Simulation summary

1. Pa$_3$CsO$_2$N$_4$ in #12: r2SCAN+rVV10 formation energy per atom -2.3 eV atom⁻¹
2. La$_7$Ni$_8$HfO$_{32}$ in #1: r2SCAN+U formation energy per atom -1.9 eV atom⁻¹
3. Fe6CoSb4 in P4/mmm: DFT (r2SCAN) formation energy per atom 0.2 eV atom⁻¹
4. Er2Mg11Si in P4/nmm: DFT (r2SCAN) formation energy per atom -0.1 eV atom⁻¹
5. Nb$_8$SnCa$_7$F$_{48}$ in #8: r2SCANh formation energy per atom -3.6 eV atom⁻¹
6. full-Heusler SnHfRu$_2$: DFT (r2SCAN) formation energy per atom -0.7 eV atom⁻¹
7. Gd8Hf8O27 in P-4m2: DFT (r2SCAN) formation energy per atom -3.7 eV atom⁻¹
8. ordered Hg$_{0.2}$Cd$_{0.8}$S in #160: HSE06+D3 formation energy per atom -0.6 eV atom⁻¹